Relaxed structures from a DFT study of Be on Ga's site at the perfect screw dislocation in GaAs (F-43m)

They can include metastable forms and reference structures, such as a clean host or a free molecule. Learned potentials proposed many of the starting structures, and made any amorphous part.

The defect in the dipole's cell (As288BeGa287, charge +1), relaxed in r2SCAN:
576
Lattice="21.2493 -19.6576 2.0034 20.655 19.6576 -2.0062 0 0 16.0337" pbc="T T T"
Ga 30.112 10.229 -0.971
As 27.784 9.451 -0.753
Ga 13.834 6.893 -0.675
As 13.837 9.346 -0.745
As 25.47 6.184 -0.567
Ga 16.152 10.175 -0.599
Ga 23.123 10.261 -0.572
As 16.154 12.629 -0.561
Ga 25.429 13.558 -0.596
As 18.508 6.126 -0.507
Ga 20.819 6.967 -0.491
As 20.808 9.422 -0.534
As 23.113 12.719 -0.51
Ga 18.461 13.475 -0.475
Ga 18.537 3.674 -0.358
As 18.442 15.929 -0.321
Ga 20.738 16.786 -0.295
Ga 16.425 0.382 -0.038
Ga 23.267 0.44 -0.043
Ga 40.75 0.403 0.005
As 20.656 19.236 -0.026
Ga 33.992 0.377 0.077
Ga 5.785 0.483 0.113
As 25.705 -3.643 0.386
Ga 14.119 -2.954 0.39
As 31.794 -0.66 0.388
As 5.683 2.923 0.389
Ga 36.009 3.631 0.448
Ga 28.033 -2.842 0.479
As 33.704 2.782 0.631
Ga 7.997 3.697 0.625
As 11.851 -3.882 0.698
As 8.004 6.163 0.738
As 30.417 -6.969 0.84
Ga 11.811 -6.299 0.778
Ga 31.305 6.932 0.9
As 10.333 9.398 0.988
As 31.293 9.394 0.98
As 9.459 -6.972 1.121
Ga 10.324 6.939 1.068
Ga 32.772 -6.311 1.194
As 28.972 6.174 1.2
Ga 12.669 10.149 1.237
As 32.814 -3.895 1.266
As 12.721 2.787 1.334
Ga 28.956 3.728 1.305
Ga 26.618 10.276 1.286
As 15.012 6.093 1.376
Ga 24.302 6.997 1.446
As 17.321 9.379 1.425
As 24.296 9.453 1.415
As 26.615 12.738 1.359
Ga 14.989 13.43 1.44
Ga 7.037 -2.768 1.529
Ga 15.024 3.635 1.524
As 21.99 6.157 1.52
Ga 17.327 6.923 1.476
Ga 19.633 10.218 1.472
As 19.622 12.673 1.526
Ga 21.931 13.515 1.519
As 4.736 -3.639 1.584
Ga 35.084 -2.962 1.59
As 26.654 2.906 1.573
As 10.707 -0.567 1.666
As 19.711 2.853 1.681
Ga 22.014 3.702 1.665
As 21.896 15.969 1.683
Ga 12.94 0.371 1.923
As 35.142 -0.516 1.992
As 17.505 -0.449 2.03
As 24.446 -0.388 1.997
Ga 2.278 0.438 2.005
Ga 19.798 0.405 1.978
Ga 37.384 0.369 2.037
Ga 26.742 0.468 1.973
As 6.952 -0.332 2.099
As 20.008 -16.806 2.298
Ga 22.308 -15.953 2.311
As 22.217 -3.679 2.294
Ga 17.569 -2.903 2.282
Ga 24.527 -2.835 2.344
As 19.932 -6.978 2.448
As 15.268 -3.751 2.41
As 37.192 2.808 2.399
Ga 4.53 3.733 2.411
As 22.282 -13.498 2.451
Ga 17.636 -12.734 2.501
Ga 24.591 -12.664 2.522
Ga 19.94 -9.437 2.499
Ga 15.279 -6.209 2.547
Ga 22.243 -6.136 2.453
As 15.323 -13.569 2.602
As 17.627 -10.276 2.551
As 24.587 -10.206 2.552
As 26.898 -6.919 2.604
As 29.235 -3.677 2.6
Ga 10.608 -2.914 2.618
Ga 26.898 -9.37 2.682
As 9.17 3.014 2.727
Ga 12.967 -9.487 2.764
As 12.968 -7.034 2.778
Ga 29.226 -6.131 2.779
Ga 32.446 3.601 2.759
As 32.464 6.071 2.843
As 31.642 -0.609 2.919
Ga 30.116 10.236 3.035
Ga 9.069 0.609 3.072
As 11.518 6.109 3.141
As 33.931 -7.068 3.242
Ga 8.288 -6.102 3.188
Ga 31.579 -3.046 3.159
As 30.128 2.798 3.222
Ga 11.517 3.642 3.236
Ga 13.838 6.91 3.347
Ga 27.798 6.98 3.251
As 13.834 9.366 3.285
As 27.79 9.442 3.25
As 8.311 -3.63 3.364
As 25.474 6.182 3.438
Ga 16.152 10.186 3.418
Ga 23.119 10.253 3.435
Ga 25.425 13.547 3.403
Be 29.901 0.62 3.485
As 18.501 6.114 3.502
Ga 20.813 6.957 3.517
As 20.805 9.414 3.474
As 16.145 12.64 3.462
As 23.11 12.709 3.496
Ga 18.453 13.48 3.542
As 36.233 -3.778 3.594
Ga 3.54 -2.832 3.649
As 16.214 2.814 3.588
Ga 25.489 3.729 3.582
Ga 38.526 -2.916 3.708
As 23.187 2.884 3.683
Ga 18.525 3.658 3.65
As 18.423 15.933 3.702
Ga 20.722 16.788 3.724
Ga 33.789 0.307 3.933
As 38.505 -0.468 4.009
As 3.38 -0.392 3.997
As 20.981 -0.423 3.992
As 27.994 -0.335 4.006
Ga 16.26 0.374 3.973
Ga 23.267 0.434 3.963
Ga 40.776 0.399 4.034
As 20.648 19.236 4.024
As 13.933 -0.48 4.074
Ga 5.647 0.442 4.079
As 23.477 -16.77 4.293
Ga 18.834 -15.993 4.339
As 18.74 -3.726 4.297
Ga 21.041 -2.875 4.267
Ga 18.761 -6.183 4.447
As 25.725 -3.632 4.399
Ga 14.075 -2.927 4.395
As 5.706 2.911 4.401
As 18.807 -13.537 4.484
As 25.76 -13.47 4.533
Ga 21.116 -12.693 4.466
As 21.108 -10.235 4.506
Ga 23.422 -9.395 4.542
As 16.452 -7.025 4.535
As 23.418 -6.935 4.481
Ga 28.047 -2.783 4.496
Ga 35.953 3.589 4.458
Ga 16.453 -9.485 4.572
Ga 25.734 -6.093 4.571
As 33.642 2.724 4.645
Ga 14.137 -12.783 4.652
Ga 28.072 -12.648 4.704
As 14.141 -10.325 4.719
As 28.075 -10.195 4.709
As 11.742 -3.665 4.682
Ga 7.993 3.838 4.685
Ga 11.759 -6.152 4.777
As 7.985 6.261 4.761
Ga 30.401 -9.412 4.939
As 30.404 -6.956 4.85
Ga 31.284 6.926 4.907
As 10.333 9.425 4.995
As 31.288 9.39 4.984
As 9.451 -6.954 5.133
Ga 10.329 6.966 5.073
Ga 32.736 -6.206 5.182
As 32.732 -3.769 5.243
As 28.968 6.131 5.213
Ga 12.652 10.221 5.244
Ga 28.975 3.659 5.297
Ga 26.61 10.276 5.281
As 12.717 2.737 5.373
As 15.01 6.076 5.388
As 17.321 9.376 5.434
As 24.294 9.446 5.419
As 26.603 12.732 5.364
Ga 7.056 -2.809 5.503
Ga 15.023 3.61 5.544
As 21.989 6.153 5.525
Ga 17.325 6.917 5.486
Ga 24.301 6.99 5.452
Ga 19.635 10.216 5.481
As 19.627 12.673 5.533
Ga 14.963 13.467 5.45
Ga 21.938 13.518 5.526
As 4.742 -3.655 5.585
Ga 35.036 -2.939 5.574
As 26.647 2.906 5.588
Ga 9.034 0.559 5.681
As 19.71 2.85 5.683
Ga 22.013 3.699 5.668
As 21.907 15.974 5.687
As 34.981 -0.504 5.922
Ga 19.788 0.399 5.943
Ga 26.715 0.463 5.911
As 17.504 -0.46 5.97
As 6.825 -0.387 6.03
As 24.418 -0.39 6.001
Ga 37.263 0.346 6.001
Ga 12.845 0.33 6.139
Ga 2.28 0.439 6.064
As 20.01 -16.809 6.309
Ga 22.308 -15.957 6.318
As 22.208 -3.685 6.305
Ga 17.561 -2.91 6.274
Ga 24.514 -2.836 6.343
As 15.261 -3.76 6.389
As 37.168 2.791 6.399
Ga 4.527 3.734 6.395
As 22.288 -13.501 6.459
Ga 17.617 -12.75 6.51
Ga 24.598 -12.658 6.533
Ga 19.931 -9.445 6.511
As 19.924 -6.985 6.462
Ga 15.276 -6.217 6.54
Ga 22.236 -6.143 6.463
As 15.304 -13.598 6.619
As 17.617 -10.287 6.564
As 24.592 -10.202 6.56
As 26.908 -6.916 6.613
As 29.249 -3.625 6.608
Ga 12.96 -9.488 6.737
Ga 26.909 -9.375 6.686
As 12.959 -7.031 6.724
As 9.166 2.875 6.66
Ga 29.228 -6.084 6.787
Ga 10.608 -3.015 6.828
As 31.61 -0.414 6.848
Ga 32.404 3.611 6.794
As 32.458 6.087 6.851
Ga 30.109 10.23 7.04
As 10.692 -0.589 7.087
As 11.504 6.112 7.14
Ga 8.269 -6.112 7.205
Ga 31.56 -2.807 7.16
Ga 11.475 3.647 7.209
Ga 27.781 7.006 7.225
As 27.779 9.457 7.245
As 33.889 -6.976 7.251
As 30.093 2.849 7.311
Ga 13.829 6.915 7.342
As 13.827 9.377 7.27
As 8.27 -3.653 7.4
As 25.469 6.179 7.443
Ga 16.147 10.193 7.42
Ga 23.127 10.258 7.441
Ga 25.433 13.555 7.413
As 18.513 6.121 7.51
Ga 20.824 6.962 7.524
As 20.814 9.418 7.481
As 16.138 12.65 7.457
As 23.118 12.716 7.504
Ga 18.45 13.483 7.542
As 36.178 -3.741 7.603
As 16.243 2.813 7.602
Ga 25.486 3.724 7.596
Ga 38.48 -2.905 7.72
Ga 3.555 -2.825 7.651
As 23.177 2.886 7.691
Ga 18.54 3.668 7.658
As 18.417 15.937 7.693
Ga 20.719 16.786 7.721
As 38.382 -0.458 8.012
As 3.482 -0.382 8.018
As 20.923 -0.421 7.995
As 27.776 -0.392 7.99
Ga 33.665 0.286 7.953
Ga 16.43 0.377 7.973
Ga 23.214 0.435 7.951
Ga 40.678 0.395 8.04
As 20.621 19.236 7.991
As 14.187 -0.504 8.058
Ga 5.785 0.485 8.136
As 23.473 -16.766 8.308
Ga 18.813 -16.005 8.341
As 18.722 -3.72 8.304
Ga 21.025 -2.872 8.271
As 25.684 -3.661 8.405
Ga 14.12 -2.955 8.404
Ga 30.013 0.517 8.364
As 5.685 2.926 8.408
As 18.8 -13.548 8.488
As 25.763 -13.467 8.546
Ga 21.109 -12.703 8.469
As 21.104 -10.246 8.513
Ga 23.416 -9.405 8.55
As 16.439 -7.016 8.545
As 23.407 -6.95 8.49
Ga 18.75 -6.178 8.456
Ga 27.991 -2.81 8.492
Ga 35.954 3.606 8.455
Ga 16.444 -9.476 8.581
Ga 25.72 -6.113 8.577
As 33.656 2.735 8.645
Ga 7.999 3.703 8.643
Ga 14.125 -12.759 8.657
Ga 28.069 -12.624 8.748
As 14.124 -10.292 8.725
As 28.076 -10.174 8.735
As 11.852 -3.882 8.712
Ga 11.811 -6.299 8.792
As 8.007 6.171 8.755
As 30.402 -6.929 8.858
Ga 31.29 6.956 8.912
Ga 30.405 -9.392 8.952
As 10.333 9.417 9.001
As 31.294 9.415 8.996
As 9.46 -6.971 9.133
Ga 10.326 6.953 9.083
Ga 32.702 -6.1 9.213
As 28.941 6.263 9.216
Ga 12.654 10.216 9.234
As 32.666 -3.626 9.291
As 12.725 2.786 9.349
Ga 28.953 3.84 9.269
Ga 26.618 10.282 9.291
As 15.018 6.092 9.381
As 17.325 9.381 9.434
As 24.299 9.455 9.429
As 26.618 12.743 9.371
Ga 7.042 -2.769 9.542
Ga 15.028 3.633 9.536
As 21.994 6.156 9.536
Ga 17.331 6.924 9.489
Ga 24.306 6.999 9.456
Ga 19.637 10.218 9.485
As 19.625 12.673 9.534
Ga 14.968 13.473 9.45
Ga 21.935 13.514 9.531
As 4.742 -3.642 9.597
Ga 34.993 -2.905 9.608
As 26.665 2.908 9.586
As 10.714 -0.567 9.682
As 19.711 2.851 9.699
Ga 22.013 3.7 9.679
As 21.898 15.967 9.689
Ga 12.947 0.37 9.939
Ga 26.596 0.439 9.923
As 17.5 -0.452 10.047
As 34.849 -0.471 9.984
As 24.328 -0.395 10.004
Ga 2.254 0.436 10.024
Ga 19.791 0.403 9.994
Ga 37.169 0.365 10.044
As 6.961 -0.333 10.113
As 19.992 -16.81 10.314
Ga 22.297 -15.957 10.327
As 22.194 -3.69 10.311
Ga 17.57 -2.905 10.299
Ga 24.495 -2.835 10.348
As 15.269 -3.75 10.426
As 37.161 2.811 10.406
Ga 4.526 3.733 10.428
As 22.279 -13.501 10.467
Ga 17.621 -12.746 10.513
Ga 24.59 -12.661 10.54
Ga 19.932 -9.445 10.516
As 19.922 -6.987 10.466
Ga 22.232 -6.145 10.47
As 15.309 -13.585 10.613
As 17.62 -10.285 10.566
As 24.591 -10.202 10.569
As 26.909 -6.9 10.625
Ga 15.279 -6.206 10.562
As 29.255 -3.609 10.608
Ga 10.612 -2.914 10.634
Ga 26.903 -9.355 10.701
As 9.173 3.014 10.742
Ga 32.477 3.664 10.746
Ga 12.969 -9.478 10.778
As 12.97 -7.027 10.793
Ga 29.233 -6.071 10.802
Ga 30.061 0.605 10.871
As 32.482 6.123 10.852
Ga 9.076 0.609 11.088
Ga 30.119 10.25 11.053
As 33.897 -6.978 11.231
Ga 8.291 -6.101 11.202
As 30.132 3.026 11.216
Ga 11.519 3.643 11.249
As 11.521 6.11 11.151
Ga 31.535 -2.765 11.323
Ga 13.841 6.911 11.343
Ga 27.778 7.038 11.262
As 13.839 9.367 11.262
As 27.783 9.485 11.273
As 8.314 -3.629 11.378
Ga 16.153 10.191 11.421
Ga 25.428 13.544 11.42
As 18.504 6.114 11.517
As 25.471 6.195 11.455
Ga 20.817 6.958 11.532
As 20.808 9.414 11.489
Ga 23.123 10.253 11.451
As 16.148 12.647 11.453
As 23.112 12.709 11.51
Ga 18.458 13.484 11.545
As 36.193 -3.73 11.601
As 16.217 2.814 11.603
Ga 25.488 3.739 11.566
Ga 38.496 -2.9 11.719
Ga 3.544 -2.837 11.659
As 23.186 2.893 11.703
Ga 18.528 3.658 11.668
As 18.432 15.939 11.693
Ga 20.73 16.789 11.727
As 27.905 -0.299 11.894
As 3.383 -0.396 12
As 20.957 -0.42 12.022
As 38.408 -0.449 11.996
Ga 16.267 0.375 11.994
Ga 23.231 0.444 11.988
Ga 40.71 0.4 12.034
As 20.648 19.239 12
As 13.939 -0.478 12.093
Ga 33.693 0.298 12.113
Ga 5.65 0.439 12.087
As 23.471 -16.771 12.309
Ga 18.813 -16.001 12.348
As 18.737 -3.723 12.317
Ga 21.036 -2.872 12.287
As 25.7 -3.631 12.41
Ga 14.079 -2.924 12.413
Ga 27.997 -2.731 12.448
As 31.457 -0.566 12.432
As 5.704 2.908 12.414
As 18.799 -13.542 12.497
As 25.759 -13.469 12.55
Ga 21.11 -12.697 12.48
As 21.106 -10.238 12.522
As 23.415 -6.936 12.498
Ga 18.762 -6.179 12.465
Ga 35.98 3.621 12.469
Ga 16.46 -9.474 12.588
Ga 23.42 -9.396 12.558
As 16.454 -7.017 12.552
Ga 25.732 -6.091 12.587
As 33.68 2.76 12.629
Ga 14.151 -12.756 12.661
Ga 28.073 -12.644 12.721
As 14.15 -10.304 12.734
As 28.08 -10.189 12.726
As 11.746 -3.66 12.7
Ga 7.991 3.833 12.699
Ga 11.762 -6.145 12.794
As 7.984 6.255 12.776
As 30.42 -6.939 12.865
Ga 31.304 6.948 12.919
Ga 30.406 -9.399 12.955
As 10.339 9.411 13.005
As 31.295 9.408 13.003
Ga 10.329 6.955 13.085
As 9.454 -6.943 13.153
Ga 32.751 -6.19 13.237
As 28.963 6.214 13.224
Ga 12.675 10.159 13.243
As 32.753 -3.744 13.321
Ga 28.944 3.77 13.251
Ga 26.609 10.282 13.315
As 12.716 2.736 13.388
As 15.009 6.076 13.393
As 17.321 9.376 13.44
As 24.293 9.451 13.442
As 26.601 12.737 13.391
Ga 7.058 -2.811 13.517
As 21.989 6.158 13.547
Ga 17.324 6.917 13.497
Ga 24.301 6.995 13.468
Ga 19.635 10.217 13.493
As 19.629 12.675 13.541
Ga 14.99 13.44 13.461
Ga 21.94 13.519 13.539
As 4.745 -3.658 13.598
Ga 35.049 -2.931 13.638
As 26.654 2.938 13.588
Ga 15.023 3.611 13.556
Ga 9.035 0.557 13.693
As 19.712 2.853 13.706
Ga 22.014 3.704 13.685
As 21.91 15.976 13.696
Ga 26.715 0.492 13.861
As 17.508 -0.455 13.999
As 35.01 -0.479 14.011
As 6.826 -0.389 14.041
As 24.429 -0.376 14.009
Ga 19.793 0.404 13.981
Ga 2.283 0.439 14.06
Ga 37.289 0.369 14.062
Ga 12.845 0.33 14.156
As 19.998 -16.807 14.319
Ga 22.301 -15.96 14.332
As 22.211 -3.677 14.325
Ga 17.564 -2.905 14.296
As 15.264 -3.755 14.409
Ga 24.515 -2.823 14.358
As 37.186 2.814 14.417
Ga 4.526 3.729 14.408
As 22.286 -13.502 14.473
Ga 17.629 -12.737 14.526
Ga 24.597 -12.657 14.548
Ga 19.938 -9.437 14.527
As 19.929 -6.978 14.479
Ga 22.241 -6.135 14.479
As 15.317 -13.574 14.631
As 17.625 -10.276 14.58
As 24.595 -10.199 14.576
As 26.921 -6.907 14.628
Ga 15.28 -6.211 14.558
As 29.265 -3.609 14.609
Ga 26.914 -9.371 14.703
As 12.963 -7.022 14.742
As 9.164 2.871 14.675
Ga 32.545 3.631 14.734
Ga 12.968 -9.476 14.754
Ga 29.251 -6.083 14.805
Ga 10.607 -3.015 14.846
As 32.482 6.099 14.862
As 10.691 -0.589 15.104
As 33.938 -7.06 15.24
Ga 8.269 -6.109 15.226
As 30.169 2.993 15.208
Ga 11.472 3.642 15.224
As 11.503 6.104 15.156
Ga 31.587 -2.981 15.338
Ga 27.786 6.998 15.269
As 8.269 -3.651 15.42
As 36.24 -3.766 15.612
Ga 29.966 0.646 15.607
As 16.239 2.819 15.62
Ga 25.484 3.731 15.598
Ga 38.532 -2.91 15.73
Ga 3.559 -2.826 15.664
As 23.184 2.888 15.71
As 38.48 -0.46 16.01
As 3.482 -0.382 16.021
As 20.962 -0.411 16.027
As 27.827 -0.386 15.965
As 14.184 -0.502 16.079
As 23.471 -16.768 16.319
As 18.731 -3.712 16.324
Ga 21.035 -2.863 16.295
Ga 18.831 -15.993 16.36
As 18.808 -13.537 16.506
Ga 21.117 -12.695 16.486
As 21.111 -10.237 16.529
As 23.417 -6.939 16.504
Ga 18.757 -6.171 16.473
As 25.76 -13.473 16.561
Ga 16.453 -9.468 16.597
Ga 23.423 -9.398 16.566
As 16.445 -7.008 16.562
Ga 25.733 -6.105 16.589
Ga 14.147 -12.742 16.672
As 14.133 -10.28 16.742
As 28.072 -10.188 16.75
Ga 28.066 -12.635 16.763
Ga 30.404 -9.424 16.964
